First-principles data

When a Cl atom (in ClMoO2; bonded to Mo) of reacted MoO2Cl2 (split into ClMoO2 (on Ge and Si) and Cl (on Si)) on uncovered (100) face of Si$_{0.5}$Ge$_{0.5}$, reconstructed into asymmetric dimers with primitive (2×2) periodicity (coverage 0.82 per nm²) is calculated with r2SCAN+rVV10 (remark: one random arrangement of the alloy; other products may be lower), the d_Cl-Mo is 2.24 angstrom and the Δz above the uppermost heavy atom of the adsorbate-free surface is 3.1 angstrom. We ran r2SCAN+rVV10 on a Cl atom (in Cl4Mo; bonded to Mo, and to 3 Co of the surface) of reacted MoCl5 (split into Cl4Mo (on Co) and Cl (on Co)) on bare Co(0001) (coverage 1.19 per nm²) (remark: other products may be lower) and found that its d_Cl-Mo is 2.51 angstrom, its shortest Cl–Co bond length to the surface is 2.44 angstrom, its largest Cl(adsorbate)–Co(surface) bond distance is 2.67 angstrom and its Δz above the uppermost heavy atom of the adsorbate-free surface is 2.1 angstrom. We ran r2SCAN+rVV10 on a Cl atom (in Cl3Mo; bonded to Mo, and to W of the surface) of the adsorbed product of the step MoCl4* → MoCl3* + Cl* (earlier: MoCl5 dissociates at its bond to Cl) on pristine tungsten (110) substrate (coverage 0.88 per nm²) (remark: the product may have lower forms) and found that its d_Cl-Mo is 2.39 angstrom, its Cl–W bond length to the surface is 2.57 angstrom and its Δz above the uppermost heavy atom of the adsorbate-free surface is 2.6 angstrom. When a Cl atom (bonded to Mo, and to Al of the surface; one of 2 alike) of intact adsorbed MoO2Cl2 on pristine aluminum (111) substrate (coverage 0.91 per nm²) is calculated with r2SCAN+rVV10 (remark: partly dissociated, with a bond stretched by over 18%; at best metastable, as a reacted form is lower), the d_Cl-Mo is 2.69 angstrom, the Cl–Al bond length to the surface is 2.39 angstrom and the Δz above the uppermost heavy atom of the adsorbate-free surface is 2.6 angstrom. We ran r2SCAN+rVV10 on a Cl atom (bonded to Mo; one of 2 alike) of intact adsorbed MoO2Cl2 on F-covered Si(100)-p(2×1) with all dimers doubly occupied (one F per dimer Si) (coverage 0.85 per nm²) (remark: a bond of the surface opens) and found that its d_Cl-Mo is 2.26 angstrom and its Δz above the uppermost heavy atom of the adsorbate-free surface is 1.6 angstrom. We ran r2SCAN+rVV10 on a Cl atom (in Cl3HMoO; bonded to Mo; one of 3 alike) of the adsorbed product of the step O-MoCl4* + H2O → O-MoCl3(OH)* + HCl (earlier: MoCl5 binds at O-H and loses Cl as HCl) on hydroxylated α-Al$_{2}$O$_{3}$(0001) surface with 15.3 bridging OH groups per nm² (coverage 0.73 per nm²) (remark: the product may have lower forms) and found that its d_Cl-Mo is 2.30 angstrom and its Δz above the uppermost heavy atom of the adsorbate-free surface is 3.0 angstrom. When a Cl atom (in Cl3MoO; bonded to Mo, and to Cu of the surface; one of 2 alike) of the adsorbed product of the step MoOCl4 → MoOCl3* + Cl* on pristine copper (111) substrate (coverage 1.14 per nm²) is calculated with r2SCAN+rVV10 (remark: may be in another magnetic state; the product may have lower forms), the d_Cl-Mo is 2.43 angstrom, the Cl–Cu bond length to the surface is 2.43 angstrom and the Δz above the uppermost heavy atom of the adsorbate-free surface is 2.5 angstrom. When a Cl atom (in ClMoO2; bonded to Mo) of the adsorbed product of the step Si-H* + MoO2Cl2 → Si-MoO2Cl* + HCl on 4H-SiC(0001), with one H on each top Si atom (coverage 1.02 per nm²) is calculated with r2SCAN+rVV10 (remark: the product may have lower forms), the d_Cl-Mo is 2.26 angstrom and the Δz above the uppermost heavy atom of the adsorbate-free surface is 3.9 angstrom. We ran r2SCAN+rVV10 on a Cl atom (in ClMoO2; bonded to Mo) of the adsorbed product of the step O-H* + MoO2Cl2 → O-MoO2Cl* + HCl on monoclinic ZrO$_{2}$($\bar{1}$11) hydroxylated to 4.5 bridged OH groups/nm² (coverage 0.75 per nm²) (remark: the product may have lower forms) and found that its d_Cl-Mo is 2.28 angstrom and its Δz above the uppermost heavy atom of the adsorbate-free surface is 3.2 angstrom. We ran r2SCAN+rVV10 on a Cl atom (bonded to Mo, and to Al of the surface; one of 2 alike) of intact adsorbed MoO2Cl2 on bare NiAl(110) (coverage 1.08 per nm²) and found that its d_Cl-Mo is 2.57 angstrom, its Cl–Al bond length to the surface is 2.35 angstrom and its Δz above the uppermost heavy atom of the adsorbate-free surface is 2.5 angstrom. When a Cl atom (bonded to Mo, and to Ge of the surface) of intact adsorbed MoO2Cl2 on bare Ge(100), with buckled dimers (p(2×2)) (coverage 0.78 per nm²) is calculated with r2SCAN+rVV10, the d_Cl-Mo is 2.53 angstrom, the Cl–Ge bond length to the surface is 2.44 angstrom and the Δz above the uppermost heavy atom of the adsorbate-free surface is 1.7 angstrom. We ran r2SCAN+rVV10 on a Cl atom (bonded to Mo, and to Mo of the surface; one of 2 alike) of intact adsorbed MoCl5 on bare Mo(110) (coverage 0.89 per nm²) (remark: may be in another magnetic state; at best metastable, as a reacted form is lower) and found that its d_Cl-Mo is 2.48 angstrom, its Cl–Mo bond length to the surface is 2.41 angstrom and its Δz above the uppermost heavy atom of the adsorbate-free surface is 2.5 angstrom. When a Cl atom (in Cl3H2MoO2; bonded to Mo; one of 3 alike) of the adsorbed product of the step O-MoOCl3* + H2O → O-MoCl3(OH)2* (earlier: MoOCl4 binds at O-H and loses Cl as HCl) on OH-terminated α-cristobalite SiO$_{2}$(101) bearing 4.9 single Si–OH groups per square nanometer (coverage 0.61 per nm²) is calculated with r2SCAN+rVV10 (remark: the product may have lower forms), the d_Cl-Mo is 2.31 angstrom and the Δz above the uppermost heavy atom of the adsorbate-free surface is 2.4 angstrom. We ran r2SCAN+rVV10 on a Cl atom (bonded to Mo; one of 2 alike) of intact adsorbed MoO2Cl2 on fluorinated ($\bar{1}$11) face of monoclinic-phase HfO$_{2}$ carrying 18.3 fluorine atoms per square nanometer (coverage 0.76 per nm²) (remark: the surface is metastable, as it has a lower form; a bond of the surface opens) and found that its d_Cl-Mo is 2.24 angstrom and its Δz above the uppermost heavy atom of the adsorbate-free surface is 2.1 angstrom. We ran r2SCAN+rVV10 on a Cl atom (in ClMoO2; bonded to Mo; accepting an H bond from O) of the adsorbed product of the step O-H* + MoO2Cl2 → O-MoO2Cl* + HCl on am-InGaZnO$_{4}$ with a surface OH concentration of 6.9 per nm² (coverage 0.86 per nm²) (remark: one small patch, and a learned potential made the glass; the surface is metastable, as it has a lower form; the product may have lower forms) and found that its d_Cl-Mo is 2.34 angstrom, its H···A contact length of the accepted hydrogen bond (D = O) is 2.47 angstrom and its Δz above the uppermost heavy atom of the adsorbate-free surface is 1.3 angstrom. We ran r2SCAN+rVV10 on a Cl atom (bonded to Mo, and to Al and 2 Ru of the surface) of intact adsorbed MoO2Cl2 on clean RuAl(110) slab (coverage 1.00 per nm²) (remark: partly dissociated, with a bond stretched by over 18%; at best metastable, as a reacted form is lower) and found that its d_Cl-Mo is 2.78 angstrom, its Cl–Al bond length to the surface is 2.46 angstrom, its shortest Cl–Ru bond length to the surface is 2.56 angstrom, its largest Cl(adsorbate)–Ru(surface) bond distance is 2.68 angstrom and its Δz above the uppermost heavy atom of the adsorbate-free surface is 2.0 angstrom.